Computed values

HSE06-D3(BJ)//r²SCAN+rVV10 predicts that the reaction MoO2Cl2 → MoO2Cl* + Cl* on amorphous HfO2 surface with 6.7 F atoms per nm² (1.19 nm² cell) (remark: r2SCAN+rVV10 missed its lab check on barriers; one patch of a glass that a learned potential made; the slab has a lower form) has an E_TS − E(separated reactants) of -0.14 eV.
rev-vdW-DF2//r²SCAN+rVV10 gives the reaction Hf(NMe2)4 → C8H23HfN4* + H* (by C-H scission; Hf(NMe2)4 = tetrakis(dimethylamido)hafnium) at a full inhibitor layer of pinacolborane (bound by HBpin → BC6H12O2* + ½ H2; 2.7 per nm²), less one molecule per cell, on bare W(110) (1.48 nm² cell) (remark: not checked against measurements) an E_TS − E(separated reactants) of -0.27 eV, an activation barrier relative to the adsorbed state of 0.73 eV and an increase in TS energy caused by the inhibitor, relative to the uninhibited surface, each at its best site of 2.77 eV.
rev-vdW-DF2//r²SCAN+rVV10 predicts that the reaction RuCpEt(CO)2 → Ru(C5H5)(CO)2* + Et* (RuCpEt(CO)2 = dicarbonyl(cyclopentadienyl)(ethyl)ruthenium) at a full inhibitor layer of butanethiol (bound by BuSH → C4H9S* + ½ H2; 5.6 per nm²) on clean (100) surface of TiN (1.78 nm² cell) (remark: not checked against measurements; from a constrained structure, not a true saddle; the reference layer relaxed to a lower form) has an E_TS − E(separated reactants) of 5.46 eV and an increase in TS energy caused by the inhibitor, relative to the uninhibited surface, each at its best site of 5.52 eV.